DFT results

Ca8MgZn5 in Amm2 was studied in r2SCAN, where its mean Zn–neighbor distance (12 nearest neighbors) equals 3.255 angstrom.